Computed values

r2SCAN+rVV10 gives a tetragonal CaWO4(001)/hexagonal Li3P(0001) stack a work of separation of 0.663 J/m², a shortest distance across of 1.88 Å and an interface dipole of 0.471 eV. DFT-r2SCAN gives rhombohedral Al2Ti5N3 [R-3m, no. 166] a volume of 12 Å³/atom. r2SCAN+rVV10 predicts that a cubic HoHg(111)/trigonal Se(10-10) stack (remark: this method failed a lab check: work of separation) has a work of separation of 4.05 J/m². r2SCAN+rVV10 with HSE06 band edges predicts that trigonal Se(10-10) grown on hexagonal ZnO(10-10) has a valence offset (film less substrate) of 0.761 eV and a conduction offset (film less substrate) of -0.186 eV. r2SCAN+rVV10 predicts that C2/c GdNbO4(110) on Fd-3m Si(111), fit 3 has a shortest distance across of 1.70 Å. r2SCAN+rVV10 predicts that an orthorhombic Cu2HgSiS4(010)/rhombohedral GeSb2Te4(0001) stack has a work of separation of 0.274 J/m², a shortest distance across of 3.51 Å and an interface dipole of 0.0687 eV. r2SCAN+rVV10 predicts that In(101)/rutile-structured MgF2(110) (remark: this method failed a lab check: a work of adhesion's change between two substrates) has a work of separation of 0.400 J/m², a work of adhesion (at most twice the metal's surface energy) of 0.404 J/m² and a contact angle of 103 degrees. r2SCAN+rVV10 with HSE06 band edges gives cubic Cu(111) deposited on hexagonal CdS(11-20) (remark: this method failed a lab check: a barrier's change between two metals on one substrate) an electron barrier of 0.134 eV and a hole barrier of 2.06 eV. In the lab, Cu on CdS shows a Schottky barrier for electrons of 0.5 eV (typical value). r2SCAN+rVV10 predicts that a cubic Pt(111)/hexagonal AlN(11-20) stack (remark: this method failed a lab check: work of separation) has a work of separation of 2.93 J/m². DFT-HSE06 gives InO [I4/mmm] a calculated least direct gap of 1.64 eV and a calculated band gap with spin-orbit coupling of 1.64 eV. r2SCAN+rVV10 predicts that P-3m1 CaZn2P2(0001) on P63mc CdS(10-10) has a work of separation of 0.950 J/m², a shortest distance across of 2.33 Å and an interface dipole of -0.814 eV. r2SCAN+rVV10 gives a cubic PtSn2(111)/trigonal ThCu2P2(0001) stack a shortest distance across of 2.48 Å and an interface dipole of -0.220 eV.